{"compound": "cubic ScMnPd2", "space_group": "Fm-3m", "method": "DFT (r2SCAN)", "absorptive part of the interband relative permittivity at 3 eV": 9.5, "absorptive part of the interband relative permittivity at 5 eV": 10}
{"compound": "orthorhombic LiBa2AlGe2", "space_group": "Ibam", "method": "DFT (r2SCAN)", "absorptive part of the interband relative permittivity at 3 eV": 14, "absorptive part of the interband relative permittivity at 5 eV": 6.1}
{"compound": "orthorhombic TbCoC2", "space_group": "Amm2", "method": "DFT (r2SCAN)", "absorptive part of the interband relative permittivity at 0.5 eV": 6.6, "absorptive part of the interband relative permittivity at 0.75 eV": 23, "absorptive part of the interband relative permittivity at 1 eV": 19, "absorptive part of the interband relative permittivity at 1.25 eV": 17, "absorptive part of the interband relative permittivity at 1.5 eV": 13, "absorptive part of the interband relative permittivity at 2 eV": 11}
{"compound": "orthorhombic Ba3In2GeSi", "space_group": "Imm2", "method": "DFT (r2SCAN)", "absorptive part of the interband relative permittivity at 3 eV": 12, "absorptive part of the interband relative permittivity at 5 eV": 5.4}
{"compound": "Sc3Ru2Cd", "space_group": "P4/mmm", "method": "DFT (r2SCAN)", "absorptive part of the interband relative permittivity at 0.5 eV": 69, "absorptive part of the interband relative permittivity at 0.75 eV": 25, "absorptive part of the interband relative permittivity at 1 eV": 12, "absorptive part of the interband relative permittivity at 1.25 eV": 13, "absorptive part of the interband relative permittivity at 1.5 eV": 13, "absorptive part of the interband relative permittivity at 2 eV": 12}
{"compound": "Sr3ZnAl3Ge2", "space_group": "P-62m", "method": "DFT (r2SCAN)", "absorptive part of the interband relative permittivity at 0.5 eV": 17, "absorptive part of the interband relative permittivity at 0.75 eV": 14, "absorptive part of the interband relative permittivity at 1 eV": 37, "absorptive part of the interband relative permittivity at 1.25 eV": 42, "absorptive part of the interband relative permittivity at 1.5 eV": 32, "absorptive part of the interband relative permittivity at 2 eV": 23}
{"compound": "orthorhombic Hf3Zr2Mn", "space_group": "Cmmm", "method": "DFT (r2SCAN)", "absorptive part of the interband relative permittivity at 3 eV": 18, "absorptive part of the interband relative permittivity at 5 eV": 9.4}
{"compound": "tetragonal Sr2AgAu4Sb3", "space_group": "P-4m2", "method": "r²SCAN+rVV10", "absorptive part of the interband relative permittivity at 0.5 eV": 28, "absorptive part of the interband relative permittivity at 0.75 eV": 32, "absorptive part of the interband relative permittivity at 1 eV": 23, "absorptive part of the interband relative permittivity at 1.25 eV": 16, "absorptive part of the interband relative permittivity at 1.5 eV": 15, "absorptive part of the interband relative permittivity at 2 eV": 17}